First-principles data

Calculations on monoclinic GaIn₅P₆ (space group Cm, monoclinic) with PET-MAD-S 1.6 (machine-learned potential) yield a shear modulus (Hill average) of 33.29 GPa and a Young's modulus (Hill average) of 85.56 GPa.

With PBE, we obtain for rhombohedral Ga₅In₂P₇ (space group R3m, rhombohedral) ((0001) in-plane biaxial strain of +1.5%) a mean electron mass of 0.07 m_e.

With HSE06@PBE, we obtain for beta-Ge₃N₄ a computed band gap of 3.63 eV.

Calculations on orthorhombic CoY₂BaO₅ (space group Immm, orthorhombic) with PBEsol yield a net moment of 0.25 μB/atom.

Calculations on zinc-blende CdS (space group F4̄3m, cubic) ((111) in-plane biaxial strain of -1.5%) with RPBE+D3 (remark: doubtful) yield a mean electronic relative permittivity of 5.935 and a long-wavelength refractive index (mean over directions) of 2.436. As measured, unstrained CdS (hawleyite, F-43m) has a refractive index of 2.5 (at 589 nm). As measured, unstrained CdS (zincblende, F-43m) has an electronic permittivity of 5.27.

With MACE-MPA-0 (machine-learned potential), we obtain for rhombohedral TiMg₂GeO₆ (space group R3, rhombohedral) ((0001) in-plane biaxial strain of -0.8%) a volume of 10.2 Å³/atom.

With LDA, we obtain for hexagonal VTaN₂ (space group P6̄m2, hexagonal) (under 6 GPa) a density of states within about 0.2 eV of the Fermi level of 0.105 states/eV per atom.

With RPBE, we obtain for rhombohedral Ga₂CS (space group R3̄m, rhombohedral) (remark: doubtful: it includes the strain energy of another functional's geometry) an energy of formation of 0.38 eV/atom.